Simulation summary

Within r2SCAN+D3(BJ), a freestanding sheet of GaCBr (bilayer, parallel stacking, Br over C) is found to have a calculated Eg of 0.0 eV.
Within r2SCAN+rVV10, HfZrTi2N4 (Cm) (1 + 1 superlattice) is found to have a calculated Eg of 0.0 eV.